{"formula": "alpha-GaN", "case": "defect pair of Mg incorporated on the Ga sublattice and Zn incorporated on the Ga sublattice (MgGa–ZnGa), q = -1, S = 1/2, approximately C1 symmetry", "xc": "DD-PBE0 on HSE06 geometries", "total gallium spin population [electrons]": -0.01, "total magnesium spin population [electrons]": 0.01, "total nitrogen spin population [electrons]": 0.95, "total zinc spin population [electrons]": 0.04}
{"formula": "beta-Ga2O3", "sg": "C2/m", "case": "Tc on Ga's site, charge +2, spin 1, on the Ga site with 6 O at a mean 2.00 Å, about C1 symmetry", "xc": "DD-PBE0 on HSE06 geometries", "total gallium spin population [electrons]": 0.05, "total oxygen spin population [electrons]": 0.35, "total technetium spin population [electrons]": 1.60}
{"formula": "c-Si", "case": "defect pair of a substitutional Ga dopant and a substitutional Te dopant (GaSi–TeSi), q = 0, S = 1/2, approximately C_3v symmetry", "xc": "DFT-HSE06", "remark": "the cell is far too small for this state; sensitive to the k-mesh", "total gallium spin population [electrons]": 0.02, "total silicon spin population [electrons]": 0.96, "total tellurium spin population [electrons]": 0.02}
{"formula": "bixbyite In2O3", "sg": "Ia-3", "case": "Ga on In's site next to Mg on In's site, charge 0, spin 1/2, on the In site with 6 O at a mean 2.18 Å and the In site with 6 O at a mean 2.19 Å, about C1 symmetry", "xc": "DFT-HSE06", "remark": "a lower, rearranged state exists", "total gallium spin population [electrons]": -0.01, "total indium spin population [electrons]": -0.01, "total magnesium spin population [electrons]": -0.01, "total oxygen spin population [electrons]": 1.03}
{"formula": "alpha-quartz SiO2", "case": "defect pair of Ga incorporated on the Si sublattice and Mg incorporated on the Si sublattice (GaSi–MgSi), q = 0, S = 1/2, approximately C1 symmetry", "xc": "r2SCAN on HSE06 geometries", "total gallium spin population [electrons]": 0.00, "total magnesium spin population [electrons]": 0.00, "total oxygen spin population [electrons]": 1.00, "total silicon spin population [electrons]": 0.00}
{"formula": "zinc blende GaP", "sg": "F-43m, No. 216", "case": "Ru incorporated on the Ga sublattice (RuGa), defect charge -1, total spin 1, approximate point group C3v", "xc": "DFT-HSE06", "remark": "the ground state is unsure", "total gallium spin population [electrons]": 0.30, "total phosphorus spin population [electrons]": 0.56, "total ruthenium spin population [electrons]": 1.14}
{"formula": "ordered Hf0.5Zr0.5O2", "sg": "Pc, No. 7", "case": "defect pair of Ga incorporated on the Hf sublattice and the O vacancy (GaHf–VO), polar orthorhombic phase, alternating Hf/Zr (001) layers, charge state 0, S = 1/2, O site coordinated by 2 Hf and 1 Zr (average distance 2.11 Å), approximately C1 symmetry", "xc": "DFT-HSE06", "remark": "this charge is never the stable one", "total gallium spin population [electrons]": 0.43, "total hafnium spin population [electrons]": 0.07, "total oxygen spin population [electrons]": 0.40, "total zirconium spin population [electrons]": 0.10}